Q: What does rev-vdW-DF2 give for the band of the rock of SbH2 bonded to Si (one mode per cell) at the reacting site after the step SbH3(g) → SbH2* + H* (at two bonded surface atoms (bare Si and bare Si)) on H-terminated Si(110) (apart from the reaction site) (computational cell 1.3 nm² in area) (remark: not checked against measurements; the product may have lower forms)?
A: The infrared intensity (per cell, field normal to the surface) is 1.1 km/mol.

Q: What does DFT (PBEsol) give for the band of the Mo-O stretch of O bonded to Mo (one mode per cell) at the reacting site after the step O-H* + MoOCl4 → O-MoOCl3* + HCl on (0001)-oriented α-Al2O3 with a hydroxylated surface (15.3 bridging OH sites/nm²) (computational cell 1.4 nm² in area) (remark: not checked against measurements; the product may have lower forms)?
A: The infrared intensity (per cell, field normal to the surface) is 6.5 km/mol.

Task: estimate the r²SCAN+rVV10 result for the band of the Si-C stretch of CH3 bonded to Si (mixed with the motion of the slab's own bonds; one mode per cell) at the reacting site after the step O-H* + SiMe3Cl → O-SiMe3* + HCl on amorphous SiO2 with 4.1 OH per nm² (1.5 nm² cell) (remark: not checked against measurements; one small patch, and a learned potential made the glass; the product may have lower forms; less sure, as it couples to atoms that were held).
Answer: infrared intensity (per cell, field normal to the surface) 19 km/mol

Q: What does r²SCAN+rVV10 give for the band of the wag of CH2 bonded to C and N (mixed with the umbrella of CH3 bonded to C; 2 modes per cell) at the reacting site after the step N-H* + Hf(NEtMe)4 → N-Hf(NEtMe)3* + HNEtMe on β-Si3N4(0001) with surface densities of 6.0 nm⁻² for NH2 and 6.0 nm⁻² for NH (computational cell 1.5 nm² in area) (remark: not checked against measurements; the product may have lower forms)?
A: The infrared intensity (per cell, field normal to the surface) is 0.9 km/mol.

Task: estimate the DFT (PBEsol) result for the band of the skeletal bend at Hf bonded to six O (mixed with the skeletal bend at Mo bonded to five C and O; skeletal bend at Hf bonded to seven O; one mode per cell) at the reacting site after the step Mo(CO)6 → Mo(CO)5* + CO on hydroxylated (-111) surface of monoclinic HfO2 with 2.3 terminal OH/nm² and 2.3 bridging OH/nm² (computational cell 1.3 nm² in area) (remark: not checked against measurements; the product may have lower forms; less sure, as it couples to atoms that were held).
Answer: infrared intensity (per cell, field normal to the surface) 3.7 km/mol

Q: What does rev-vdW-DF2 give for the band of the antisymmetric stretch of H bonded to two Ge (one mode per cell) at the reacting site after the step H* + H* → H2(g) (with both atoms from the first of two neighbouring top atoms that aren't dimerised (GeH-H and GeH-H); each site atom also has an outer H) on (2×1) phase of H-covered Ge(001) (computational cell 2.6 nm² in area) (remark: not checked against measurements; the product may have lower forms)?
A: The infrared intensity (per cell, field normal to the surface) is 0.0 km/mol.

Q: What does DFT (PBEsol) give for the band of the bend of SiH bonded to three Ge (one mode per cell) on hydrogen-terminated Si0.5Ge0.5(100) (2×1 reconstruction, one hydrogen atom at each end of every dimer) (computational cell 1.2 nm² in area) (remark: not checked against measurements; one random arrangement of the alloy; rough, from few k-points)?
A: The infrared intensity (per cell, summed over both in-plane directions) is 680 km/mol.

Q: What does rev-vdW-DF2 give for the band of the skeletal bend at CH bonded to two C (mixed with the skeletal bend at C bonded to two C and N; the 3rd highest in wavenumber of 5 such; one mode per cell) at the reacting site after the step aniline → NHPh* + H* (aniline dissociates at a bond to H) on bare Cu(111) (0.9 nm² cell) (remark: not checked against measurements; the product may have lower forms)?
A: The infrared intensity (per cell, field normal to the surface) is 8.5 km/mol.

Q: What does r²SCAN+rVV10 give for the band of the skeletal bend at N bonded to two C and two Ru (mixed with the antisymmetric Ru-N stretch of N bonded to two C and two Ru; one mode per cell) at the reacting site after the step Hf(NMe2)4 → Hf(NMe2)3* + NMe2* on bare ruthenium (0001) substrate (computational cell 1.0 nm² in area) (remark: not checked against measurements; the product may have lower forms)?
A: The infrared intensity (per cell, field normal to the surface) is 0.0 km/mol.

Q: What does rev-vdW-DF2 give for the band of the rock of SiH3 bonded to C (mixed with the motion of the slab's own bonds; the higher in wavenumber of 2 such; one mode per cell) at the reacting site after the step SiH4(g) → SiH3* + H* (at two bonded surface atoms (bare Si and bare C)) on otherwise H-terminated 4H-SiC(11-20) (computational cell 1.1 nm² in area) (remark: not checked against measurements; the product may have lower forms)?
A: The infrared intensity (per cell, field normal to the surface) is 0.0 km/mol.